First-principles data

[DFT-HSE06] 4H-SiC [P63mc], As on Si's site next to Cl on C's site, 4H polytype, charge -1, spin 1/2, on the hexagonal site of C and the hexagonal site of Si, about C1 symmetry, nucleus: Si with 4 C at 1.88 to 1.89 Å, 2.67 Å from the atom with the most spin: Voronoi atomic spin population ρ = 0.059 electrons, integrated s spin density inside the atomic PAW sphere = 0.003 electrons, PAW-sphere p spin population of the atom = 0.002 electrons, Nd↑ − Nd↓ in the atom's PAW sphere = 0.014 electrons
[r²SCAN on HSE06 geometries] baddeleyite-type HfO2, C_{O}-Ta_{Hf}, charge +2, spin 1/2, on the O site with 3 Hf at a mean 2.08 Å, about C1 symmetry, nucleus: Hf with 6 O at 2.06 to 2.24 Å and 1 C at 2.28 Å, 2.28 Å from the atom with the most spin: Voronoi atomic spin population ρ = 0.005 electrons